Computed values

Formula	Symmetry	Case	Method	Volume [Å^3/atom]
1T-Lu2CCl2	-	-	MACE-MPA-0+D3(BJ) (machine-learned potential)	20.7
rhombohedral InGaB5Sb7	R3m	-	r²SCAN	22.1
IrSnTe4	P2/m	-	rev-vdW-DF2	28.7
monoclinic Mg2MnIBr5	Cm	alternating spin-up and spin-down (001) planes	r²SCAN+rVV10	28.0